[r²SCAN+U] rhombohedral LiCoTiNbO₆ in R3, element: Li: average voltage for full Li extraction = 3.93 V
[r²SCAN+U] LiInCr4O8 in F-43m: average voltage for full Li extraction = 4.68 V
[r²SCAN+U] LiCo2(PO4)2 in C2: average voltage for full Li extraction = 4.26 V
[DFT-r2SCAN] LiNi(SO4)F in P-1: average voltage for full Li extraction = 5.07 V
[r²SCAN+U] trirutile LiFe₂F₆ in P4₂nm: average voltage for full Li extraction = 3.86 V
[r²SCAN+U] orthorhombic LiCoPO₄ in Cmcm: average voltage for full Li extraction = 4.32 V
[r²SCAN+U] trigonal LiCdVF₆ in P-31c: average voltage for full Li extraction = 4.17 V